r2SCAN+rVV10 predicts that one yttrium atom on an unsupported, defect-free hexagonal bilayer of SiO2 (at the preferred binding site) has an absolute out-of-plane displacement from the sheet mid-plane of 2.59 Å, an Y Bader charge of 1.54 e, a m_Hirshfeld(Y) of 0.81 Bohr magnetons, a total spin moment of the cell of 1 Bohr magnetons, a closest Y–O distance of 2.27 Å and a closest Y–Si distance of 3.07 Å. RPBE//rev-vdW-DF2 predicts that the reaction AlH* → Al* + H* on Al-terminated θ-CuAl2(001) (remark: this method puts whole depositions too far uphill) has an energy change of the surface reaction, each species adsorbed on its own of -0.03 eV. optB88-vdW//rev-vdW-DF2 gives (CH3)3CNH2* → (CH3)3CNH* + H* on the Si-terminated tetragonal WSi2(112) surface (remark: the same calculation in rev-vdW-DF2 missed its lab check) an activation energy from the adsorbed reactant of 0.99 eV and an energy of the activated complex relative to the reactant in the gas phase of -0.45 eV. rev-vdW-DF2 gives chain-C6 adsorbed on Si-terminated NiSi2(111) (chain-C6: a chain of bare carbon atoms) (remark: the surface itself rearranges) a total net Bader charge summed over the adsorbate atoms of -5.75 e, a ΔΦ upon adsorption (1 adsorbate per 1.15 nm²) of 0.12 eV and a maximum harmonic vibrational wavenumber of the adsorbate of 1214 cm^-1. r2SCAN on HSE06 geometries predicts that vanadium (V, which isn't a vacancy) on Ga's site in InGaZnO4 in P2/m (Ga and Zn ordered in rows, charge +1, spin 1/2, about Cs symmetry, nucleus: In with 6 O at 2.14 to 2.22 Å, 3.63 Å from the atom with the most spin, mean of 2 alike) has a N↑ − N↓ in the atom's Voronoi cell of 0.004 electrons. r2SCAN with HSE06 band edges gives tin incorporated on the zirconium sublattice in zircon (ZrSiO4) (using elemental reference phases for the atomic chemical potentials) (remark: not checked against measurements) a defect formation energy E^f for a mid-gap Fermi level of 6.71 eV and a favoured charge state with the Fermi energy at the middle of the band gap of 0.00 e. LAK on r2SCAN geometries predicts that an O atom (bonded to 4 Zn; 3.57 Å from the defect) at an O vacancy (charge +2; the missing O was bonded to 4 Zn; nearest metals Zn at 2.1 Å, Zn at 2.3 Å, Zn at 2.3 Å, Zn at 2.4 Å and Zn at 2.9 Å) in amorphous Ga-Zn oxide (Ga:Zn = 1:5) (remark: such values missed their lab check; a learned potential made the glass) has a ¹⁷O quadrupolar coupling constant C_Q of -1.23 MHz. r2SCAN+rVV10 gives the reaction O-H* + SiH2(NEt2)2 → O-SiH(NEt2)2* + H2 (SiH2(NEt2)2 = bis(diethylamino)silane) on amorphous SiO2 film surface with an areal OH density of 4.1/nm² (1.45 nm² of surface per supercell) (remark: not checked against measurements; one patch of a glass that a learned potential made; the slab has a lower form) a reaction energy before product desorption, relative to the separated reactants of -2.04 eV, an energy of the separated products relative to the separated reactants of -1.98 eV and a desorption energy of the gaseous by-product of 0.06 eV. LAK on r2SCAN geometries predicts that an O atom (of a hydroxyl; neighbours Ga at 1.92 Å (which has 5 O), Ga at 2.04 Å (5 O), In at 2.55 Å (6 O); H at 0.991 Å; 0.99 Å from the defect) at interstitial H (charge -1; as a hydroxyl; nearest metals Ga at 2.4 Å, Ga at 2.5 Å, In at 2.6 Å, Ga at 2.7 Å and In at 2.9 Å) in non-crystalline In–Ga–Zn oxide with [In]:[Ga]:[Zn] = 1:4:1 (remark: such values missed their lab check; a learned potential made the glass; metals trap two of the electrons, and in HSE06 such forms are almost never as stable as charge +1; includes a lasting rearrangement of the glass; the sign means little, as η is near 1) has a ¹⁷O quadrupolar coupling constant C_Q of -4.78 MHz and an asymmetry ηQ of the quadrupole coupling tensor of 0.89. LAK on r2SCAN geometries gives an O atom (bonded to 2 In and 1 Ga; 2.80 Å from the defect) at an O vacancy (charge +2; the missing O was bonded to 4 In; nearest metals In at 2.3 Å, In at 2.3 Å, In at 2.5 Å, In at 2.6 Å and Ga at 3.7 Å) in non-crystalline In–Ga–Zn oxide with [In]:[Ga]:[Zn] = 4:1:1 (remark: such values missed their lab check; a learned potential made the glass) a ¹⁷O quadrupolar coupling constant C_Q of 4.43 MHz. DFT-r2SCAN gives the (100) 180° DW in the tetragonal phase of BaTiO3 (-2.5% epitaxial strain, polar axis along the film normal) (remark: the same calculation in r2SCAN+rVV10 missed its lab check) a 2ξ (tanh wall profile) of 2.2 Å. CCSD(T)//ωB97X-D3(BJ) predicts that the gas-phase dissociation WO2(NMe2) → WO2 + NMe2 (remark: not checked against measurements) has a bond strength (BDE, 0 K) of 4.29 eV. DFT-r2SCAN gives a Zn atom (bonded to 4 O; 3.69 Å from the defect) at an O vacancy holding one H (charge +1; as H on metal; the missing O was bonded to 2 Ga and 2 Zn; nearest metals Zn at 1.6 Å, Zn at 1.9 Å, Ga at 3.1 Å, Zn at 3.1 Å and Ga at 3.2 Å) in amorphous Ga-Zn oxide (Ga:Zn = 1:1) (remark: not checked against measurements; a learned potential made the glass; includes a lasting rearrangement of the glass; without the cell's charged background, about 0.2 eV higher per unit of positive charge; with the core hole its sign may differ) a Zn 1s binding energy shift in the initial-state approximation, relative to the Zn mean in the pristine film of -0.32 eV and a change in the atom's initial-state Zn 1s binding energy on introducing the defect of 0.02 eV. HISS + one-dimensional multiphonon theory with HSE06 coupling gives silver at a substitutional site in silicon (spin magnetic moments of 2 and 1 μB in charge states +1 and 0, respectively) (remark: the spin is unsure; from an extrapolated curve; such values missed their lab check badly, and real capture can be far faster) a direct MPE hole capture cross section at 300 K (initial charge 0) of 1.1e-16 cm². DFT-HSE06 predicts that substitutional F on the O site in amorphous In-Zn-O (In:Zn = 1:3) (site-averaged, EF at the CBM, relative to ½F2 and ½O2) (remark: a learned potential made the glass; not checked against measurements; the sites that gave a value needn't be typical; some sites trap no further electrons; some of its traps are shallow in r2SCAN, and may ionise in a larger cell) has a formation energy in charge state -1 of 1.39 eV. DD-PBE0 predicts that N on O's site in amorphous In2O3 (at an O site originally bonded to In at 2.02 Å, In at 2.10 Å, In at 2.16 Å, Fermi level at the conduction band minimum, against ½N2 and ½O2) (remark: a learned potential made the glass; not checked against measurements, and a related check on crystals missed; one site in one model) has a formation energy in charge state +1 of 5.33 eV and a formation energy in charge state -1 of 4.41 eV. r2SCAN+rVV10//rev-vdW-DF2 gives CH3CH(CH2)CH3 transfer from adsorbed CpAl(CH3CH(CH2)CH3)2 to the Al/Co-terminated CoAl(110) surface to leave adsorbed CpAl(CH3CH(CH2)CH3) (remark: this method puts whole depositions too far uphill; the program warned about an electronic state; the slab's lower magnetic state isn't used) an energy change of the surface reaction, each species adsorbed on its own of -0.65 eV. ωB97M-V/SMD//B3LYP-D4 gives Si-Si bond cleavage in Si(OH)F2-SiH3 (a cluster model of silicon) by F⁻ in aqueous solution (with 3 extra explicit water molecules and 1 M etchant, via an associative route) (remark: this method missed its lab check; the change with temperature is unreliable) a maximum Gibbs energy rise from the reactants or any minimum to a later transition state at 80 °C of 72.4 kJ mol⁻¹ and a base-10 logarithm of the per-bond Eyring rate in s⁻¹ at 80 °C and an etchant concentration of 1 mol L⁻¹ of 2.2. B2GP-PLYP-D3(BJ)//ωB97X-D3(BJ) gives the gas-phase dissociative electron attachment e⁻ + AsCl3 → AsCl2 + Cl⁻ (remark: not checked against measurements) a thermochemical threshold Eth(0 K) of -0.41 eV. r2SCAN+rVV10 gives 1T-PtS2 monolayer, free-standing, with one top-side S point vacancy and one Co atom (where the adatom comes to rest from above, 2D periodic sheet model with 47 atoms) a highest occupied level relative to vacuum on the atom side of -6.03 eV and a lowest unoccupied level relative to vacuum on the atom side of -4.76 eV. rev-vdW-DF2 gives the ruthenium film growth reaction Ru(CH2CHCHCH2)(CO)3(g) + 11 N2O(g) → Ru(s) + 7 CO2(g) + 3 H2(g) + 11 N2(g) (remark: this method missed its lab check, putting depositions too far uphill) an electronic contribution to the reaction energy of -26.09 eV, a Gibbs free energy change at 200 °C for gaseous reactants and products each at 1 bar of -32.82 eV, a Gibbs free energy change at 300 °C for gaseous reactants and products each at 1 bar of -34.02 eV and a Gibbs free energy change at 400 °C for gaseous reactants and products each at 1 bar of -35.24 eV. DFT-r2SCAN predicts that slip by 1/3[1-100] on the (0001) plane in hexagonal silicon carbide in P6_3mc, No. 186 (glide set of the 6H polytype, with 10×10²⁰ conduction electrons per cubic centimetre) (remark: not checked against measurements) has an unstable stacking fault energy γ_usf with relaxation only normal to the slip plane of 3038 mJ/m², a fractional slip displacement at the energy maximum, relaxed only along the plane normal of 0.5, an ideal shear strength (atoms relaxed only normal to the slip plane) of 54.34 GPa and a generalised stacking fault energy at complete slip, with relaxation restricted to the normal direction of -23.4 mJ/m². DFT-HSE06 gives silicon incorporated on the zirconium sublattice in triclinic HZO in P-1, No. 2 (chemically ordered alloy) a minimum Si–O interatomic distance in charge state -1 of 1.67 Å, a magnitude of the Si displacement from its lattice site for defect charge -1 of 0.59 Å, a minimum Si–O interatomic distance in charge state -2 of 1.76 Å and a magnitude of the Si displacement from its lattice site for defect charge -2 of 0.48 Å. harmonic transition-state theory on RPBE//rev-vdW-DF2 predicts that the reaction step from MoO2F2* and SiH3* to MoO2F* and SiH3F* on the Mo(110) facet (remark: only an estimate, as no saddle converged) has a common logarithm of the rate constant of the forward reaction in s⁻¹ per site, at 200 °C and unit coverages of 4.8, a common logarithm of the rate constant of the forward reaction in s⁻¹ per site, at 300 °C and unit coverages of 6.2, a common logarithm of the rate constant of the forward reaction in s⁻¹ per site, at 400 °C and unit coverages of 7.1 and a log10 of the site-normalized backward rate constant in s⁻¹ at unit coverages, 300 °C of 2.0. r2SCAN+rVV10 gives a Si atom (in Cl3Si; bonded to 3 Cl, and to Si of the surface) of reacted SiCl4 (split into Cl3Si (on Si and Ti) and Cl (on Ti)) on bare C54-TiSi2(001) (coverage 0.64 per nm²) (remark: the thin slab distorts; the surface is metastable, as it has a lower form; other products may be lower) a shortest Si-Cl bond distance of 2.05 Å, a length of the longest silicon–chlorine bond of 2.15 Å, a Si–Si bond distance to the substrate surface of 2.29 Å and a height above the topmost non-hydrogen atom of the adsorbate-free surface of 2.3 Å. transition-state theory on rev-vdW-DF2//r2SCAN+rVV10 gives tetrakis(dimethylamido)hafnium adsorbed on a full inhibitor layer of methanethiol (bound by MeSH + OH* → CH3S* + H2O; 3.3 per nm²), less one molecule per cell, on amorphous HfO2 film surface with an areal OH density of 6.7/nm² (cell footprint 1.19 nm², gas pressure set to 10 Pa) (remark: not checked against measurements; one patch of a glass that a learned potential made; with estimated vibrations) a log10 θeq of the intact molecule at 250 °C, neglecting reactions of -5.5. optB88-vdW//rev-vdW-DF2 gives the reaction SiHF* → SiH* + F* on Si-terminated CoSi2(111) (remark: not checked against measurements) an energy change of the surface reaction, each species adsorbed on its own of 0.29 eV. ωB97M-V//ωB97X-D3(BJ) gives MoHCl3⁺ → MoCl3⁺ + H (gas phase) (remark: not checked against measurements) an energy of dissociation at 0 K of 2.44 eV. DFT-HSE06 gives oxygen at an interstitial site complexed with oxygen at an interstitial site in beta-silicon nitride (charge -1, spin 1/2, about C1 symmetry, nucleus: Si with 4 N at 1.72 to 1.74 Å, 2.61 Å from the atom with the most spin) a N↑ − N↓ in the atom's Voronoi cell of 0.022 electrons, a spin-up minus spin-down s occupation in the atom's PAW sphere of 0.006 electrons, an atomic p spin population ρp (PAW sphere) of 0.012 electrons and a d-orbital spin population in the atom's PAW sphere of 0.004 electrons. r2SCAN-D4//rev-vdW-DF2 gives solid Al(OtBu)3(C2H7N) (C2H7N has SMILES CNC) (hypothetical molecular crystal built by substitution in the Ga analogue's structure, P21/c, 4 f.u. in the primitive cell, crystallographic disorder replaced by an ordered arrangement) (remark: the same calculation in rev-vdW-DF2 missed its lab check on differences between like compounds) an electronic energy change on sublimation (no vibrational terms) of 105.9 kJ mol⁻¹, a latent heat of sublimation at 298 K, estimated by subtracting 2RT from the static energy of 101.0 kJ mol⁻¹ and a ΔE_disp (D4 part of the static sublimation energy) of 66.1 kJ mol⁻¹. transition-state theory on RPBE with r2SCAN+rVV10's prefactor gives a single Cu adatom on clean NiSi(010) (Pnma setting with b as the shortest axis) (remark: the same calculation in r2SCAN+rVV10 missed its lab check on barriers; the adatom is metastable, as it's lower once it enters or rearranges the surface; the thin slab distorts; the surface is metastable, as it has a lower form) a hop frequency per pathway in the second easiest direction at 25 °C of 1.4e-06 s⁻¹, a hop frequency per pathway in the second easiest direction at 100 °C of 0.0076 s⁻¹, a hop frequency per pathway in the second easiest direction at 250 °C of 130 s⁻¹ and a hop frequency per pathway in the second easiest direction at 400 °C of 30000 s⁻¹. rev-vdW-DF2 gives AlI adsorbate on Al3Ta(110), Al-terminated (remark: the surface itself rearranges; some starts fell apart, so it may be short-lived) a minimum Al-Al bond length between adsorbate and surface of 2.48 Å, a d_min(Al–Ta), adsorbate Al to surface Ta of 2.63 Å, a d_min(I–Al), adsorbate I to surface Al of 3.11 Å and an adsorbate Al–I bond length of 2.62 Å.